DFT results

[GGA-PBE] BaSrTi2O6 (P4/mmm), +0.75% uniaxial strain along [001] (remark: doubtful): direction-averaged hole mass m_h (harmonic mean) = 1.181 m₀